Simulation summary

Ge(GeH3)2F-GeH3 + H2O2 reaction in water (Ge–Ge bond oxidation, Ge cluster model), explicit solvation by 3 extra waters, 1 molar etchant, oxidation in more than one elementary step by ωB97M-V/C-PCM//B3LYP-D4 (remark: this method missed its lab check; the change with temperature is unreliable; ωB97M-V's barriers for Ge and SiGe are far above those from measured etch rates) → log₁₀(k_TST/s⁻¹) per bond (80 °C, [etchant] = 1 M) -8.9
Ti(CH3C(CH2)CH3)I3 adsorbed on Al-terminated γ-TiAl(110) by rev-vdW-DF2 (remark: this method missed its lab check; some starts fell apart, so it may be short-lived) → E_form using solid Ti and CH4, HI and H2 gases as references -2.44 eV
an isolated pair of neutral Rh and Pt atoms, lowest electronic state found by scalar-relativistic r²SCAN → energy spacing of the two most stable electronic configurations identified at an interatomic distance of 0.4 Å 0.55 eV, energy spacing of the two most stable electronic configurations identified at an interatomic distance of 0.45 Å 0.27 eV, energy spacing of the two most stable electronic configurations identified at an interatomic distance of 0.5 Å 0.59 eV, energy spacing of the two most stable electronic configurations identified at an interatomic distance of 0.6 Å 0.03 eV, energy spacing of the two most stable electronic configurations identified at an interatomic distance of 0.7 Å 0.22 eV, energy spacing of the two most stable electronic configurations identified at an interatomic distance of 0.8 Å 0.65 eV
gaseous MoO2Cl(NEtMe), name: chloro(ethylmethylamido)dioxomolybdenum by binary-encounter-Bethe (BEB) theory on Hartree-Fock orbitals with an ωB97M-V threshold (remark: not checked against measurements; Hartree-Fock's electronic state may differ from DFT's) → maximum total electron-impact ionization cross section 18.3 Å², electron ionization (EI) cross-section peak energy 84 eV
ZnInGaO4 (R3m), La on Ga's site, ordered model, neutral, 1e20 defects/cm³, averaged over directions by PBEsol (partly with r²SCAN force constants) + T-matrix and Boltzmann transport (remark: the same calculation in r2SCAN missed its lab check; the real, disordered material conducts heat much less well) → κ_lat at 300 K with the defects modeled as pure mass disorder 21.8 W/m·K, lattice thermal conductivity at 300 K with defect scattering from force-constant changes only 19.0 W/m·K
transition state of the gas-phase reaction Hf(CH3)2Cp2 + C6H5OH → Hf(OC6H5)(CH3)2Cp + CpH, singlet path; second reactant: a molecular model of a phenolic hydroxyl; surface modeled: an oxidised carbon mask, or a resist by ωB97X-D3(BJ) → distance between the Hf and C atoms of the bond being broken 2.66 Å, MBO(Hf–C) for the breaking bond 0.61, distance between the H and O atoms of the bond being broken 1.23 Å, MBO(H–O) for the breaking bond 0.39, incipient Hf–O bond distance 2.14 Å, forming-bond Hf-O Mayer BO 0.53
gaseous GeEt3, name: triethylgermanium by binary-encounter-Bethe (BEB) theory on Hartree-Fock orbitals with an ωB97M-V threshold (remark: not checked against measurements) → kiz (Maxwellian, Te = 2 eV) 9.1e-16 m³/s, kiz (Maxwellian, Te = 3 eV) 5.4e-15 m³/s, kiz (Maxwellian, Te = 5 eV) 3e-14 m³/s, kiz (Maxwellian, Te = 10 eV) 1.5e-13 m³/s
diffusion of the interstitial O along the coincidence interface of Al3Sc(111) with Ti-terminated TiN(111), 1:4 heterointerface supercell, azimuthal angle 0°, misfit strain of -3.4% and -3.4% accommodated in TiN by PBEsol (remark: the same calculation in r2SCAN missed its lab check; an idealized interface) → ΔE_seg (reference: same defect in bulk Al3Sc, negative = segregation favored) -0.60 eV
gaseous AlBr3(PMe3), name: tribromo(trimethylphosphine)aluminium by ωB97M-V//ωB97X-D3(BJ) (remark: not checked against measurements) → vertical IE 9.65 eV, adiabatic ionization energy 9.02 eV, EA_ad 0.15 eV, vertical photodetachment energy of the anion 1.64 eV
am-HfO2 with 6.7 F per nm² of surface, etch step *HfF4 + HCl(g) → *HfF4-Cl + H (on 1 O) (HCl splitting its H-Cl bond), one Hf at the site coordinated before the step to O at 1.96, 2.03 and 2.03 Å and F at 2.16, 2.18, 2.25 and 2.43 Å, 1.19 nm² simulation cell by HSE06-D3(BJ)//r²SCAN+rVV10 (remark: not checked against measurements; one patch of a glass that a learned potential made; one site of one small amorphous model; the surface is metastable, as it has a lower form) → reactant adsorption energy before reaction (negative means binding) -0.70 eV
C:Hf0.5Zr0.5O2 in the non-polar Pbcn phase, 6.25% C on cation sites, relaxed lattice parameters and positions (zero stress), one Hf15Zr15C2O64 SQS, no configurational averaging by PBEsol (remark: not checked against measurements) → ΔE relative to the polar Pca2_1 phase 136.7 meV per formula unit
formation of cyclo[C(CH2)CCHCHCH]* and H* from cyclo[C(CH2)CHCHCHCH]* on the Si termination of PtSi(011) (lattice constants b < a < c) by harmonic transition-state theory on RPBE//rev-vdW-DF2 (remark: only an estimate, as no saddle converged) → log10(kf/s⁻¹) at 200 °C 1.0, log10(kf/s⁻¹) at 300 °C 3.2, log10(kf/s⁻¹) at 400 °C 4.8, log₁₀(k_−1/s⁻¹), reverse step, per site with θ = 1 for each reacting adsorbate, T = 300 °C 4.6, log10 of the reactive sticking probability at 300 °C -1.4